Computed values

formula & case & method & closest Si-Cu approach [angstrom] & net Bader charge of the Si solute atom [e] & grain boundary expansion relative to the clean boundary, measured along the boundary normal [angstrom] \\
\hline
Si at the Σ13 (431)[-111] symmetric tilt grain boundary in fcc Cu & substituting for Cu, 3.07 solute atoms per nm² & r2SCAN & 2.26 & 0.21 & 0.02 \\